Simulation summary

- orthorhombic HfSiC2 [#26]: PET-OMAD-S (machine-learned potential) minimum optical phonon frequency ω_min at the Γ point (imaginary modes negative) 80.02 cm⁻¹